Calculated properties

Q: What does rev-vdW-DF2 give for the reaction Rh(CH2CHCHCH2)(Cp)* → Rh(Cp)* + CH2CHCHCH2* on Rh(111) precovered with 1.9 (Cp) per nm² (surface cell area 1.57 nm²) (remark: this method missed its lab check on clean surfaces' barriers; an adsorbate's ring lies on the surface, and has nearly left its metal; an adsorbed state may be short-lived; the barrier may be too high, as the path starts above the reactants' lowest state; DFT didn't follow the whole path)?
A: The barrier height from the adsorbed reactant to the transition state is 1.24 eV.

Q: What does DFT (PBEsol) give for Co migration in bulk Cu (remark: the same calculation in r2SCAN missed its lab check)?
A: The Co–V pair migration energy (Cu sites) is 1.11 eV.

Task: estimate the binary-encounter-Bethe (BEB) theory on G0W0 levels//ωB97X-D3(BJ) result for gaseous SiFI (name: fluoroiodosilylene) (remark: not checked against measurements).
Answer: electron energy E_max at peak ionization cross section 62 eV

Task: estimate the RPBE on rescaled r²SCAN geometries result for an unsupported 2.27-nm-thick nanosheet with (110) faces, made of MoSi2 (I4/mmm) (10-layer slab) (remark: not checked against measurements).
Answer: energy per atom relative to the bulk crystal at 0 K 0.152 eV per atom and excess energy per unit nominal surface area at 0 K 2.02 J m⁻²

Q: What does PBE0-D3(BJ)//ωB97X-D3(BJ) give for the gas-phase ion-pair formation e⁻ + TeH(NEt2) → TeH⁻ + NEt2⁺ (rearranged) + e⁻ (remark: not checked against measurements)?
A: The thermochemical reaction threshold ΔE(0 K) is 4.74 eV.

Task: estimate the r²SCAN on HSE06 geometries result for a pair made of Ga on the Si site and Mg on the Si site (GaSi–MgSi) in α-quartz SiO2 (P3221) (charge 0, spin 1/2, about C1 symmetry, nucleus: Mg with 4 O at 1.83 to 2.27 Å, part of the defect, 2.13 Å from the atom with the most spin).
Answer: ²⁵Mg quadrupolar coupling constant C_Q -24.3 MHz and spin density integrated over the atom's Voronoi cell -0.003 electrons

Q: What does ωB97M-V/SMD//B3LYP-D4 give for the third transition state in the aqueous cleavage of the Si-Si bond of SiF3-Si(SiH3)(GeH3)2 (a cluster model of SiGe) by F⁻ (3 further explicit waters, etchant at 1 mol/L, associative path; at this point: Si-Si breaks and H transfer)?
A: The Si-Si WBO (bond to leaving group) is 0.08, the intrinsic atomic orbital partial charge on the central silicon atom is 2.05 e and the IAO-derived partial atomic charge on the Si being displaced is -0.43 e.

Task: estimate the r²SCAN+rVV10 result for the removal of one surface atom as CCl2(g) on initially bare diamond(100), with symmetric dimers (2×1), after adsorbing 7.9 HCl per nm² (1.01 nm² surface cell) (remark: not checked against measurements; an upper bound; r2SCAN+rVV10's magnetism here may be an artefact).
Answer: removal energy at the easiest site found, with any ligands taken from the surface 9.66 eV

Q: What does ωB97M-V//ωB97X-D3(BJ) give for an intermediate of the gas-phase ligand exchange Sc(Me-amd)Cp2 + Si2H6 → ScHCp2 + CH3NC(CH3)N(CH3)SiH2SiH3 (singlet, with both the old and the new bonds; Me-amd: N,N'-dimethylacetamidinate) (remark: not checked against measurements)?
A: The ΔH_298 with respect to the isolated reactants is 42.4 kJ/mol.

Task: estimate the result of a mean-field microkinetic model on optB88-vdW//rev-vdW-DF2 (worse than guessing on published processes) for a thermal (non-plasma) ALD process for TiSi2 on Si-terminated C49-TiSi2(021), in the axis setting a < c < b, with sequential TiF4, SiHCl3 and H2 exposures (doses: 10 Pa for 2 s then 100 Pa for 10 s then 100 Pa for 10 s, with 5 s purges) (remark: this model missed its lab check; some by-products' volatility is assumed; no growth of TiSi2; that may be false, as this functional puts deposition too far uphill; the amount may depend on the film's assumed reach).
Answer: net Si GPC at 300 °C -0.038 atoms/nm² and net Ti GPC at 300 °C -0.019 atoms/nm²

Q: What does binary-encounter-Bethe (BEB) theory on G0W0 levels//ωB97X-D3(BJ) give for gaseous ZrOF2 (name: difluorooxozirconium) (remark: not checked against measurements)?
A: The maximum total electron ionization cross section σ_max is 8.35 Å² and the electron energy E_max at peak ionization cross section is 100 eV.

Task: estimate the TASK on r²SCAN geometries result for In2O3 (Ia-3) with Mo on 3.12% of the In sites (9.5×10²⁰ cm⁻³) (periodic array of neutral dopants, site beside 6 O, at the undoped r2SCAN lattice, site symmetry -3, no spin-orbit coupling) (remark: not checked against measurements; another form is close in energy, and other methods may prefer it).
Answer: calculated majority-spin in-gap impurity band centroid above the valence band edge 2.59 eV, calculated offset from the valence band maximum to the bottom of the majority-spin in-gap dopant band 2.41 eV, calculated energy from the top of the valence band to the top of the majority-spin impurity band within the bandgap 2.68 eV, occupied fraction of the impurity-derived majority-spin gap states 99 %, Mo character of the majority-spin in-gap impurity band 79 % and percentage of the dopant-induced majority-spin band in the gap residing on the atoms next to molybdenum 11 %

Task: estimate the r²SCAN on HSE06 geometries result for a pair made of Mn on the Ga site and a N vacancy (MnGa–VN) in GaN (charge 0, spin 5/2, about Cs symmetry, nucleus: Ga with 4 N at 1.92 to 1.96 Å, 3.29 Å from the atom with the most spin, mean of 2 alike) (remark: the isotropic part lacks core polarization; in a test radical the isotropic part was over 25% off the all-electron value).
Answer: A_iso(⁶⁹Ga) 11.8 MHz and axial hyperfine coupling constant b of ⁶⁹Ga (with A∥ = a + 2b) 0.66 MHz

Q: What does r²SCAN ΔSCF on r²SCAN+rVV10 geometries give for an O atom (in C4H10AlO; bonded to C and Al, and to Pt of the surface) of the adsorbed product of the step AlMe2(OiPr) → AlMe(OiPr)* + Me* on clean (111) surface of platinum (θ = 0.94 nm⁻²) (remark: not checked against measurements; the program warned about the relaxation's electronic state; the product may have lower forms)?
A: The core-level O 1s binding-energy shift (relative to O bonded to C and Al in gaseous AlMe2(OiPr), after adding the adsorbate-free surface's work function) is -0.50 eV, the initial-state part of the O 1s shift (relative to O bonded to C and Al in gaseous AlMe2(OiPr), after adding the adsorbate-free surface's work function) is 2.47 eV and the final-state (screening) part of the O 1s shift (relative to O bonded to C and Al in gaseous AlMe2(OiPr), after adding the adsorbate-free surface's work function) is -2.97 eV.

Task: estimate the harmonic transition-state theory on r²SCAN+rVV10//rev-vdW-DF2 result for the reaction AlCl3* → AlCl2* + Cl* on Al/Ir-terminated IrAl(110) precovered with 7.8 Cl per nm² (1.02 nm² cell) (remark: the same calculation in rev-vdW-DF2 missed its lab check on clean surfaces' barriers; the layer rearranges into a higher form than its reference, and a lower one may exist; only an estimate, as no saddle converged; may be too fast, as any rise to the separated fragments isn't counted).
Answer: common logarithm of the reaction probability per surface collision from the gas phase at 300 °C, layer blocking not included -13.5

Q: What does r2SCAN meta-GGA give for a Zn atom (bonded to 3 O; to 4 O without the defect; 2.93 Å from the defect) at an O vacancy (charge +2; the missing O was bonded to 1 Ga and 2 Zn; nearest metals Ga at 2.3 Å, Zn at 2.4 Å, Zn at 2.9 Å, Ga at 2.9 Å and Ga at 3.1 Å) in Ga-Zn-O in the amorphous phase (Ga:Zn at. ratio 1:1) (remark: not checked against measurements; a learned potential made the glass; without the cell's charged background, about 0.2 eV higher per unit of positive charge; with the core hole its sign may differ)?
A: The Zn 1s XPS binding energy shift (initial-state approximation) referenced to the mean of all Zn sites in the defect-free film is 1.16 eV and the initial-state ΔBE(Zn 1s) vs. the same atom without the defect is 0.91 eV.

Q: What does collision-limit rate theory on PW6B95-D3(BJ)//ωB97X-D3(BJ) give for the gas-phase ligand-exchange reaction RuHCl(CO)3 + BH3 → RuH2(CO)3 + BH2Cl (remark: not checked against measurements; no saddle was found, and the real rate may be far lower; the pair may be trapped as a complex)?
A: The common logarithm of an upper bound on the second-order rate coefficient in cm³ molecule⁻¹ s⁻¹ at 100 °C in the infinite-pressure limit is -9.2, the common logarithm of an upper bound on the second-order rate coefficient in cm³ molecule⁻¹ s⁻¹ at 200 °C in the infinite-pressure limit is -9.2, the common logarithm of an upper bound on the second-order rate coefficient in cm³ molecule⁻¹ s⁻¹ at 300 °C in the infinite-pressure limit is -9.1 and the common logarithm of an upper bound on the second-order rate coefficient in cm³ molecule⁻¹ s⁻¹ at 400 °C in the infinite-pressure limit is -9.1.

Q: What does DLPNO-CCSD(T)/CBS//B3LYP-D4 plus ωB97M-V/SMD solvation give for the aqueous-phase hydrolysis of the Si-O linkage by water in the Si(OSiH3)(OH)2-OSiH3 cluster representing SiO2 (no extra explicit H2O, [etchant] = 1 M, alternative associative pathway, not the lowest found) (remark: this method missed its lab check)?
A: The largest free energy barrier at 25 °C measured from the reactants or any preceding minimum is 154.4 kJ/mol.

Q: What does r2SCAN meta-GGA give for CdTe (F-43m) with I replacing 3.12% of the Te atoms (4.5×10²⁰ cm⁻³) (neutral dopants in a periodic supercell, lattice constants fixed at the undoped r2SCAN+rVV10 values, without SOC) (remark: the same calculation in HSE06 missed its lab check)?
A: The calculated doping-induced band gap change between the host-like band edges is 0.003 eV.

Q: What does ωB97M-V//ωB97X-D3(BJ) give for gaseous Ti(OMe)4(SMe2) (name: (dimethyl sulfide)tetramethoxotitanium)?
A: The S 3p character of the orbital vacated on vertical ionization is 64 %, the O 2p character of the orbital vacated on vertical ionization is 20 %, the H 1s character of the orbital vacated on vertical ionization is 10 % and the r_rms (ionized orbital, vertical ionization) is 2.1 angstrom.

Task: estimate the DD-PBE0 on HSE06 geometries result for a pair made of La on the Hf site and H at an interstitial site (La_Hf–H_i) in HfZrO4 (Pc) (polar orthorhombic phase, Hf and Zr in alternate (001) planes, charge -1, spin 1/2, about C1 symmetry, nucleus: Zr with 7 O at 2.07 to 2.30 Å, with the most spin) (remark: hardly checked against measurements for such a metal; this charge is never the stable one; the orbital term is left out, and may be large; the isotropic part lacks core polarization).
Answer: ⁹¹Zr dipolar hyperfine term T (A∥ = a_iso + 2T) -16.2 MHz

Task: estimate the r²SCAN on r²SCAN+rVV10 geometries result for a C atom (in C4MoO4; bonded to O and Mo) of reacted Mo(CO)6 (split into C4MoO4 (on Ti), C (on Ti), O (on Ti) and CO (on Ti)) on clean (0001) surface of titanium (θ = 0.84 nm⁻²) (remark: other products may be lower).
Answer: ground-state q_Bader(C) 0.85 e, Bader atomic charge q(C) in the core-hole final state, hole charge counted 0.20 e and increase in the adsorbate's Bader electron population with the core hole (an overestimate of the charge transfer) 0.94

Task: estimate the r²SCAN+rVV10 on r²SCAN geometries result for an added Ni atom in a-MgSiO3 (in charge state 0, mean value across supercells) (remark: not checked against measurements; a learned potential made the glass).
Answer: energy barrier to migrate 10 Å from the most stable site 1.62 eV

Task: estimate the LAK on r²SCAN geometries result for an O atom (bonded to 1 In and 2 Ga; 2.78 Å from the defect) at an O vacancy with one H 2.2 Å away (charge -1; as H on metal; the missing O was bonded to 1 In, 1 Ga and 2 Zn; the metals nearest to the vacant site are Ga at 1.7 Å, Zn at 1.8 Å, Zn at 2.3 Å, In at 2.4 Å and Zn at 2.9 Å) in amorphous InGaZnO4 (cooled at 3 K/ps) (remark: such values missed their lab check; a learned potential made the glass; metals trap two of the electrons, and in HSE06 such forms are almost never as stable as charge +1).
Answer: ¹⁷O quadrupole coupling C_Q (eQV_zz/h) 3.99 MHz

Task: estimate the BEEF-vdW on rev-vdW-DF2 geometries result for an ordered monolayer of the phosphonic acid C6H7O3P (R-PO(OH)2 → RPO3H* + H*, R = phenyl, H* on a surface anion) on uncoated beta-Ga2O3(010) (grafting density 4.37 molecules/nm², 3 per simulation cell) (remark: not checked against measurements; the uncoated surface has a lower, rebuilt form; protons moved, so the layer isn't quite the equation's product).
Answer: reaction energy per molecule relative to the uncoated surface and gas-phase molecules (negative = favorable) -2.77 eV

Task: estimate the HISS result for a regular Hf-O bond near the interface of orthorhombic HfO2(100) on amorphous SiO2 (0.6 Å into the orthorhombic HfO2 from interface 1, total charge 0, reaction: Hf-O + H2O → Hf-OH + H-O) (remark: one path at one site in one model; not checked against measurements).
Answer: ΔE_IS vs. neutral site + H2O(g) -0.60 eV and energy of the final state with respect to the neutral site plus free H2O -0.54 eV

Task: estimate the r²SCAN on PBEsol geometries result for V substituting for Ru at the basal ⟨a⟩ edge dislocation in Ru (P63/mmc) (b = 1/3⟨11-20⟩, line direction ⟨1-100⟩, slip plane (0001), one defect per 9.3 Å of dislocation line) (remark: this method missed its lab check in other metals).
Answer: E_b to the dislocation, positive if attractive 0.42 eV

Q: What does r2SCAN meta-GGA give for Be_i diffusion in Ti3SiC2 (P63/mmc)?
A: The transition-state beryllium magnetic moment is 0 Bohr magnetons, the saddle-point relaxation volume is 6.5 Å3, the shortest Be-Si interatomic distance at the saddle point is 2.10 angstrom and the shortest Be-Ti interatomic distance at the saddle point is 2.43 angstrom.

Q: What does r²SCAN+rVV10 give for a free-standing (001) film of 6 cation layers cut from antipolar orthorhombic (Pbca) ZrO2 (indexed on a 10.1 × 5.3 × 5.1 Å cell, bare, doped with 2 Y for Zr and 1 O vacancy per 53 Å² cell, dopants in the outermost cation layer) (remark: this method missed its lab check; includes a lasting rearrangement of the host; the doped film is only metastable with the dopants in the middle; includes a rearrangement of a face with the dopants in the middle)?
A: The segregation energy relative to the middle of the film (negative = favorable) is -0.602 eV per Y.

Q: What does r2SCAN meta-GGA give for S at an interstitial site (S_i) in Ta (P42/mnm) (lowest-energy site, S coordinated by 7 Ta) (remark: rough, from a coarse k-mesh)?
A: The relaxation volume ΔV_rel is 15.3 Å3.

Q: What does r2SCAN meta-GGA give for a Zn atom (with a share of the trapped electrons; neighbours O at 1.93, 1.99 and 2.15 Å; nearest metal Zn at 2.36 Å; 2.96 Å from the defect) at interstitial H (charge -1; as a hydroxyl; nearest metals Zn at 2.2 Å, Zn at 2.5 Å, Zn at 2.6 Å, In at 2.8 Å and In at 2.9 Å) in In-Zn-O in the amorphous phase (In:Zn at. ratio 1:2) (remark: such values missed their lab check; a learned potential made the glass; it may ionize in a larger cell; metals trap two of the electrons, and in HSE06 such forms are almost never as stable as charge +1)?
A: The C_Q (e²qQ/h) of ⁶⁷Zn is 22.9 MHz and the quadrupolar asymmetry parameter η_Q is 0.39.

Task: estimate the harmonic transition-state theory on optB88-vdW//rev-vdW-DF2 result for *MoO2I2 → *MoOI2 + *O on Mo(110) predosed with zinc to 14.3 atoms nm⁻² (surface cell area 1.12 nm²) (remark: the same calculation in rev-vdW-DF2 missed its lab check on clean surfaces' barriers; an adsorbed state may be short-lived; it may split as it lands; DFT didn't follow the whole path; may be too fast, as any rise to the separated fragments isn't counted).
Answer: lg(k_fwd/s⁻¹) at 200 °C -0.2, lg(k_fwd/s⁻¹) at 300 °C 2.0 and lg(k_fwd/s⁻¹) at 400 °C 3.6